Crystal  System  Method  Remark  Result
a-SiO2 (4.1 OH/nm²)  band of the antisymmetric C-H stretch of CH3 bonded to N (mixed with the symmetric C-H stretch of CH3 bonded to C; the lower in wavenumber of 2 such; one mode per cell) at the reacting site after the step O-H* + (O)2Hf(NEtMe)2* → (O)3Hf(NEtMe)* + HNEtMe (earlier: Hf(NEtMe)4 binds at O-H and loses NEtMe as HNEtMe, then the grafted group loses NEtMe as HNEtMe to another O-H), cell area 1.5 nm²  PBEsol  not checked against measurements; one small patch, and a learned potential made the glass; the product may have lower forms; rough, from few k-points  IR intensity per cell summed over both in-plane directions 13 km/mol
hydroxyl-terminated monoclinic HfO2(-111) with 2.3 terminal and 2.3 bridged OH per nm²  band of the Hf-O stretch of OH bonded to two Hf (one mode per cell) at the reacting site before the step O-MoF5* + H2O → O-MoF4(OH)* + HF (earlier: MoF6 binds at O-H and loses F as HF), cell area 1.3 nm²  r²SCAN+rVV10  not checked against measurements; other bonds also changed, which the equation doesn't show; less sure, as it couples to atoms that were held  out-of-plane IR intensity per cell 0.4 km/mol
bare Ru(0001)  band of the C-H stretch of CH3 bonded to Ru and Si (the lower in wavenumber of 2 such; 2 modes per cell) at the reacting site before the step SiMe3* → SiMe2* + Me* (earlier: SiMe3(NMe2) dissociates at its bond to NMe2), 1.0 nm² cell  rev-vdW-DF2  not checked against measurements  out-of-plane IR intensity per cell 0.3 km/mol
β-phase Si3N4 (0001) surface with areal densities of 6.0 NH2/nm² and 6.0 NH/nm²  band of the free N-H stretch of hydrogen-bonded NH2 bonded to Si (the higher in wavenumber of 2 such; one mode per cell) at the reacting site before the step N-H* + N-Hf(NH2)3* → (N)2Hf(NH2)2* + NH3 (earlier: HfCl4 binds at N-H and loses Cl as HCl, then NH3 replaces the grafted group's Cl with NH2, releasing HCl (three times)), cell area 1.5 nm²  rev-vdW-DF2  not checked against measurements  out-of-plane IR intensity per cell 0.9 km/mol
otherwise hydrogen-terminated Si(110) surface  band of the bend of SiH bonded to three Si (4 modes per cell) at the reacting site after the step SnH4(g) → SnH3* + H* (at two bonded surface atoms (bare Si and bare Si)), cell area 1.3 nm²  PBEsol  not checked against measurements; the product may have lower forms  out-of-plane IR intensity per cell 9.0 km/mol
clean (111) surface of rhodium  band of the symmetric C-H stretch of CH3 bonded to O (one mode per cell) at the reacting site before the step OMe* + H* → MeOH (earlier: MeOH dissociates at a bond to H), cell area 1.0 nm²  PBEsol  not checked against measurements  out-of-plane IR intensity per cell 17 km/mol
AlN(10-10) with all Al on-top sites singly occupied by NH2 and all N on-top sites by H  band of the wag of NH2 bonded to Al (the lower in wavenumber of 2 such; 2 modes per cell) at the reacting site before the step N-H* + N-Hf(NH2)3* → (N)2Hf(NH2)2* + NH3 (earlier: HfCl4 binds at N-H and loses Cl as HCl, then NH3 replaces the grafted group's Cl with NH2, releasing HCl (three times)), cell area 0.9 nm²  PBEsol  not checked against measurements; another conformer than in r2SCAN+rVV10; rough, from few k-points  IR intensity per cell summed over both in-plane directions 360 km/mol
OH-terminated monoclinic ZrO2(001) (7.5 bridging OH nm⁻²)  band of the Zr-O stretch of O bonded to Mo and Zr (one mode per cell) at the reacting site after the step O-H* + MoO2Cl2 → O-MoO2Cl* + HCl, cell area 1.1 nm²  PBEsol  not checked against measurements; the product may have lower forms; less sure, as it couples to atoms that were held  out-of-plane IR intensity per cell 2.1 km/mol
Ga2O3(010) (β phase, clean surface)  band of the Hf-O stretch of O bonded to two Ga and Hf (mixed with the Ga-O stretch of O bonded to two Ga and Hf; skeletal bend at Ga bonded to five O; one mode per cell) at the reacting site after the step HfCl4 → HfCl3* + Cl*, cell area 1.4 nm²  rev-vdW-DF2  not checked against measurements; other bonds also changed, which the equation doesn't show; the product may have lower forms  out-of-plane IR intensity per cell 25 km/mol
bare rutile TiO2(110)  band of the skeletal bend at Ti bonded to six O (mixed with the symmetric Hf-O stretch of O bonded to Hf and two Ti; one mode per cell) at the reacting site after the step HfCl4 → HfCl3* + Cl*, 1.1 nm² cell  PBEsol  not checked against measurements; the product may have lower forms; rough, from few k-points  IR intensity per cell summed over both in-plane directions 73 km/mol
O/Mo(110) (2×1), 0.5 ML in threefold hollow sites  band of the symmetric N-H stretch of weakly hydrogen-bonded NH2 bonded to two Mo (one mode per cell) at the reacting site after the step NH3 → NH2* + H* (NH3 dissociates at a bond to H), cell area 1.1 nm²  rev-vdW-DF2  not checked against measurements; the product may have lower forms  out-of-plane IR intensity per cell 5.7 km/mol
(0001)-oriented SiC (4H polytype) with one OH bonded to each uppermost silicon atom  band of the bend of OH bonded to Si (9 modes per cell) at the reacting site before the step O-H* + MoO2Cl2 → O-MoO2Cl* + HCl, cell area 1.0 nm²  PBEsol  not checked against measurements; an idealized termination  out-of-plane IR intensity per cell 280 km/mol
GaAs(110) with all Ga on-top sites singly occupied by OH and all As on-top sites by H  band of the bend of OH bonded to Ga (4 modes per cell) at the reacting site before the step O-H* + SiMe3(NMe2) → O-SiMe3* + HNMe2, cell area 1.4 nm²  r²SCAN+rVV10  not checked against measurements  out-of-plane IR intensity per cell 71 km/mol
Ge(100)-(2×1), with one H on each dimer atom  band of the twist of CH2 bonded to C and N (3 modes per cell) at the reacting site after the step Ge-H* + Hf(NEtMe)4 → Ge-Hf(NEtMe)3* + HNEtMe, 1.3 nm² cell  PBEsol  not checked against measurements; the product may have lower forms  out-of-plane IR intensity per cell 0.6 km/mol
hydroxylated (0001) surface of α-Al2O3 at a bridging OH coverage of 15.3 nm⁻²  band of the symmetric C-H stretch of CH2 bonded to two C (one mode per cell) at the reacting site after the step O-H* + Si(nPr)Cl3 → O-Si(nPr)Cl2* + HCl, cell area 1.4 nm²  r²SCAN+rVV10  not checked against measurements; the product may have lower forms  out-of-plane IR intensity per cell 2.0 km/mol
a-InGaZnO4 (6.9 OH/nm²)  band of the Ga-O stretch of O bonded to Ga and Si (mixed with the Si-O stretch of O bonded to Ga and Si; 2 modes per cell) at the reacting site after the step O-H* + O-SiH3* → (O)2SiH2* + H2 (earlier: SiH3(NiPr2) binds at O-H and loses NiPr2 as HNiPr2), cell area 1.2 nm²  r²SCAN+rVV10  not checked against measurements; one small patch, and a learned potential made the glass; the product may have lower forms  out-of-plane IR intensity per cell 17 km/mol
zinc-blende ZnS(110), with one H2S for each top Zn, a third of them split into SH and H  band of the S-H stretch of weakly hydrogen-bonded SH2 bonded to Zn (the 4th highest in wavenumber of 4 such; one mode per cell), 1.2 nm² cell  r²SCAN+rVV10  not checked against measurements  out-of-plane IR intensity per cell 0.0 km/mol
clean Si0.75Ge0.25(001)-2×1  band of the Si-H stretch of SiH bonded to two Cl and Si (one mode per cell) at the reacting site after the step SiH2Cl2(g) → SiHCl2* + H* (at the two atoms of one dimer (bare Si and bare Si)), 2.4 nm² cell  rev-vdW-DF2  not checked against measurements; the product may have lower forms  out-of-plane IR intensity per cell 0.3 km/mol
iridium(111) carrying a quarter monolayer of oxygen in fcc hollows, (2×2)  band of the Pt-C stretch of CH3 bonded to Pt (2 modes per cell) at the reacting site after the step Pt(MeCp)Me3 → C9H15Pt* + H* (Pt(MeCp)Me3 dissociates at a C-H bond of the ring's methyl), cell area 1.0 nm²  r²SCAN+rVV10  not checked against measurements; the product may have lower forms  out-of-plane IR intensity per cell 11 km/mol
clean Si0.5Ge0.5(001)-(2×1) surface  band of the bend of SiH bonded to two Ge and Si (2 modes per cell) at the reacting site after the step Si2H6(g) → Si2H5* + H* (at the two atoms of one dimer (bare Si and bare Si)), cell area 2.5 nm²  PBEsol  not checked against measurements; the product may have lower forms; rough, from few k-points  IR intensity per cell summed over both in-plane directions 720 km/mol